Task: estimate the HSE06 hybrid DFT result for MgF2 (C2/m).
Answer: calculated band gap 9.0 eV
Experimentally, MgF2 (P42/mnm) has a band gap of 12.0 eV.

Task: estimate the r2SCAN meta-GGA result for ThSbF (P4/nmm).
Answer: calculated band gap 0.0 eV

Q: What does HSE06 hybrid DFT give for Li2CaGe (Pnnm)?
A: The net magnetization is 0.0 Bohr magnetons per atom.

Task: estimate the HSE06 hybrid DFT result for Rb3Cu3P2 (R-3m).
Answer: calculated Eg (direct) 2.10 eV